DFT results

formula & symmetry & case & functional & result \\
\hline
Ga4AlAs5 & Cm & (010) surface, 6.0 Å film & HSE06@PBE & ionization potential 5.45 eV \\
Si2CGe & Pmn2_1, No. 31 & P at the C position, 25% P substitution & PBE+D3(BJ) & density of states within about 0.4 eV of the Fermi level 0.112 states/eV per atom \\